Computed values

At the N12 level, the (11-20) surface of HgZn3Se4 (P3m1) (6.1 Å film) shows a calculated direct band gap of 1.846 eV.

At the r²SCAN+SOC level, NaBaHgBi(110) (F-43m) (slab thickness = 14.1 Å) shows an IP of 3.2 eV.

According to r2SCAN, an Au dopant on a Co site in NbRuCoAg (Pmmm) (1-in-8 replacement) has a unit cell dimension a of 3.639 Å, a unit-cell parameter b of 3.884 Å, a lattice constant c of 4.181 Å, an average nearest-neighbor distance at the 12-coordinate dopant site of 2.824 Å and a volume change per atom of 1.391 %.

At the MS0 level, BaVN3(100) (Cmcm) (slab thickness = 6.4 Å) shows a DOS within ~0.2 eV of EF of 0.124 states/eV per atom, an electron spin polarization in an energy window around EF of 32.03 % and a max. atomic spin moment ms of 0.975 μB.

According to r2SCAN, K2Cd2STeSe (Cm) has a me* of 0.23 m_e.

According to HSE06, a Sn dopant on a P site in CrVO4-type PVO4 (Cmcm) (1-in-6 replacement) (remark: not the ground state) has a calculated widest gap in the density of states around EF of 1.403 eV, a calculated HOMO-LUMO energy gap ΔEHL of 0.596 eV, a net spin magnetic moment per cell of 11 μB and a max. atomic spin moment ms of 1.883 μB.

At the PBEsol level, a neutral interstitial H atom in TlTaF6 (R-3) (32-atom supercell) shows a maximum host-atom displacement Δr_max of 0.881 Å.

According to PBEsol, a neutral Si vacancy defect (site 5 of 9) in SnGe4Si9 (R3m) (42-atom supercell) has a DOS within ~0.4 eV of EF of 0.155 states/eV per atom.

At the PBEsol level, Ta2NbWC3 (R3m) shows a formation enthalpy of -0.5 eV per atom.

According to vdW-DF-C09, Hf3Zr2N4(110) (C2/m) (slab thickness = 12.1 Å) has a vacuum work function of 3.1 eV.

According to rVV10, a nanosheet of NbW4S8Se2 (Cm) (1 layer thick) has a vacuum work function of 5.7 eV.

At the WC level, La6InPbGe (P-6) (remark: doubtful: it includes the strain energy of another functional's geometry) shows a formation energy referenced to the P-62m phases of La6InGe2 and La6InPb2 of 2.433 meV/atom.